isolated He⁰–Pd⁰ atom pair, most stable electronic state found within the spin-unrestricted approach by scalar-relativistic r2SCAN -> net number of unpaired spins (0.7 Å apart) 0.00, net number of unpaired spins (0.8 Å apart) 0.00, net number of unpaired spins (0.9 Å apart) 0.00, net number of unpaired spins (1 Å apart) 0.00, net number of unpaired spins (1.1 Å apart) 0.00, net number of unpaired spins (1.2 Å apart) 0.00
gaseous NbMe3⁺, doublet, cation of: trimethylniobium by ωB97X-D3(BJ) -> Nb-C distance (center to ligand) 2.058 Å, C-Nb-C angle 112 degrees
amorphous In-Ga-Zn oxide (In:Ga:Zn = 1:3:2), O atom (bonded to 1 Ga and 2 Zn; 3.09 Å from the defect) at an O vacancy (charge 0; the missing O was bonded to 1 In, 1 Ga and 1 Zn; nearest metals Zn at 1.7 Å, In at 2.0 Å, Ga at 2.6 Å, Zn at 3.2 Å and Ga at 3.6 Å) by r²SCAN (remark: such values missed their lab check; a learned potential made the glass) -> quadrupole coupling C_Q of ¹⁷O 5.02 MHz, field-gradient asymmetry η 0.81
N2H4* on O-precovered Mo(110), 8.0 O nm⁻², surface cell area 1.12 nm² by rev-vdW-DF2 -> net Bader charge on the adsorbate 0.20 e, work function change on adsorption -1.31 eV, highest harmonic wavenumber of the adsorbate 3366 cm-1
Li4Ba3Sb4 (space group Immm), r2SCAN-relaxed structure, a < b < c by r2SCAN + Boltzmann transport with a constant relaxation time (remark: this method missed its lab check on Hall coefficients for a constant mean free path; without dispersion, so weakly bound layers or chains may lie too far apart; its Fermi surface is small, so slight doping could change this greatly; it has a gap, or nearly one, in some functional, so may be no metal; a component's sign depends on the scattering that is assumed; so anisotropic that a polycrystal's value can lie far from the mean; numerically unsure, as it hardly conducts in one direction) -> ordinary weak-field Hall coefficient at 295 K (negative if electron-like) (field along a) 589 ×10⁻¹⁰ m³/C, ordinary weak-field Hall coefficient at 295 K (negative if electron-like) (field along b) 1030 ×10⁻¹⁰ m³/C, ordinary weak-field Hall coefficient at 295 K (negative if electron-like) (field along c) 211 ×10⁻¹⁰ m³/C, ordinary weak-field Hall coefficient at 295 K (negative if electron-like) (averaged over directions) 609 ×10⁻¹⁰ m³/C
single Mn adatom on monolayer WS2, prior to any reaction with the substrate by rev-vdW-DF2 (remark: the same calculation in r2SCAN+rVV10 missed its lab check) -> binding energy against the free atom (positive if bound) 0.63 eV
alpha-quartz silica (space group P3_221), Ge-F pair (Ge_{Si}–F_{i}), charge 0, spin 1/2, about C1 symmetry, nucleus: Si with 4 O at 1.60 to 1.63 Å, 2.93 Å from the atom with the most spin by r2SCAN on HSE06 geometries (remark: HSE06, which gave the structure, may spread the hole too far; the isotropic part lacks core polarization) -> isotropic ²⁹Si hyperfine coupling a 1.12 MHz, axial ²⁹Si hyperfine coupling b (A∥ = a + 2b) -0.64 MHz
clean Ru(0001), band of the symmetric C-H stretch of CH3 bonded to C (one mode per cell) at the reacting site after the step EtSH → SEt* + H* (EtSH dissociates at a bond to H), cell area 1.0 nm² by r2SCAN+rVV10 (remark: such values missed their lab check in r2SCAN+rVV10; the product may have lower forms) -> harmonic wavenumber 3012 cm-1, anharmonic wavenumber (Morse estimate) 2883 cm-1, harmonic wavenumber with D in place of H 2163 cm-1